First-principles data

gas-phase dissociation NbCl5(NMe3) → NbCl5 + NMe3 / r2SCAN-D4//ωB97X-D3(BJ) (remark: not checked against measurements) / bond dissociation energy at 0 K: 0.86 eV
the gas-phase dissociation BH(tBu)2 → B(tBu)2 + H / PBE0-D3(BJ)//ωB97X-D3(BJ) (remark: not checked against measurements) / bond dissociation energy at 0 K: 4.19 eV
gas-phase dissociation CrO2H(NMe2) → CrO2(NMe2) + H / r2SCAN-D4//ωB97X-D3(BJ) (remark: not checked against measurements; the double hybrid and the other functionals disagree) / bond dissociation energy at 0 K: 2.49 eV
the gas-phase dissociation VCl3(NEt2) → VCl2(NEt2) + Cl / r2SCAN-D4//ωB97X-D3(BJ) (remark: not checked against measurements; a structure keeps a stray imaginary mode) / bond dissociation energy at 0 K: 3.74 eV
gas-phase dissociation ZrCpF2 → ZrF2 + Cp / CCSD(T)//ωB97X-D3(BJ) (remark: not checked against measurements; a ground state's spin is unsure) / bond dissociation energy at 0 K: 4.77 eV
the gas-phase dissociation CuCp(OH) → CuCp + OH / CCSD(T)//ωB97X-D3(BJ) (remark: not checked against measurements) / bond dissociation energy at 0 K: 2.87 eV
gas-phase dissociation WOCl₄(py) → WCl₄(py) + O, py: pyridine / ωB97M-V//ωB97X-D3(BJ) (remark: not checked against measurements) / bond dissociation energy at 0 K: 5.54 eV
reaction CoCl(CO)₃(g) → Co(CO)₃(g) + Cl(g) / CCSD(T)//ωB97X-D3(BJ) (remark: not checked against measurements; some of this molecule's thresholds have a large triples correction; a ground state's spin is unsure; spin-contaminated) / bond dissociation energy at 0 K: 3.49 eV
gas-phase dissociation MoCpH(CO) → MoCpH + CO / CCSD(T)//ωB97X-D3(BJ) (remark: not checked against measurements; some of this molecule's thresholds have a large triples correction; a ground state's spin is unsure) / bond dissociation energy at 0 K: 1.85 eV
the gas-phase dissociation WO2(OtBu)2 → WO(OtBu)2 + O / ωB97M-V//ωB97X-D3(BJ) (remark: not checked against measurements) / bond dissociation energy at 0 K: 6.80 eV
gas-phase dissociation SiBr(OMe)3 → Si(OMe)3 + Br / CCSD(T)//ωB97X-D3(BJ) (remark: not checked against measurements) / bond dissociation energy at 0 K: 4.42 eV
gas-phase dissociation Cu(nacnac)(PF3) → Cu(nacnac) + PF3, nacnac: N,N'-dimethyl-2,4-pentanediiminato / B2GP-PLYP-D3(BJ)//ωB97X-D3(BJ) (remark: not checked against measurements) / bond dissociation energy at 0 K: 1.44 eV
gas-phase dissociation SbH2(OtBu) → SbH(OtBu) + H / CCSD(T)//ωB97X-D3(BJ) (remark: not checked against measurements) / bond dissociation energy at 0 K: 2.71 eV
gas-phase dissociation InMe(OSiMe3) → In(OSiMe3) + CH3 / CCSD(T)//ωB97X-D3(BJ) (remark: not checked against measurements) / bond dissociation energy at 0 K: 0.50 eV
gas-phase dissociation Hf(OMe)4(OMe2) → Hf(OMe)3(OMe2) + OCH3 / PBE0-D3(BJ)//ωB97X-D3(BJ) (remark: not checked against measurements) / bond dissociation energy at 0 K: 4.89 eV
the gas-phase dissociation SbCl3(PMe3) → SbCl2(PMe3) + Cl / CCSD(T)//ωB97X-D3(BJ) (remark: not checked against measurements) / bond dissociation energy at 0 K: 3.29 eV
gas-phase dissociation Al(CH2SiMe3)Cl2 → Al(CH2SiMe3)Cl + Cl / CCSD(T)//ωB97X-D3(BJ) (remark: not checked against measurements) / bond dissociation energy at 0 K: 5.10 eV
gas-phase dissociation TeCl(OtBu) → TeCl + OtBu / PBE0-D3(BJ)//ωB97X-D3(BJ) (remark: not checked against measurements) / bond dissociation energy at 0 K: 2.21 eV
the gas-phase dissociation InMe3(OMe2) → InMe2(OMe2) + CH3 / CCSD(T)//ωB97X-D3(BJ) (remark: not checked against measurements) / bond dissociation energy at 0 K: 2.84 eV
gas-phase dissociation Hf(OMe)4(thf) → Hf(OMe)4 + THF, thf: tetrahydrofuran / PBE0-D3(BJ)//ωB97X-D3(BJ) (remark: not checked against measurements) / bond dissociation energy at 0 K: 0.47 eV
gas-phase dissociation VCp(OH) → VCp + OH / PBE0-D3(BJ)//ωB97X-D3(BJ) (remark: not checked against measurements) / bond dissociation energy at 0 K: 5.29 eV
gas-phase dissociation Hf(NHMe)(NMe2)3 → Hf(NHMe)(NMe2)2 + NMe2 / B2GP-PLYP-D3(BJ)//ωB97X-D3(BJ) (remark: not checked against measurements) / bond dissociation energy at 0 K: 4.16 eV
gas-phase dissociation Zr(OMe)3(OSiMe3) → Zr(OMe)3 + OSiMe3 / PBE0-D3(BJ)//ωB97X-D3(BJ) (remark: not checked against measurements) / bond dissociation energy at 0 K: 5.51 eV
gas-phase dissociation P(SMe)3 → P(SMe)2 + SMe / PBE0-D3(BJ)//ωB97X-D3(BJ) (remark: not checked against measurements) / bond dissociation energy at 0 K: 2.58 eV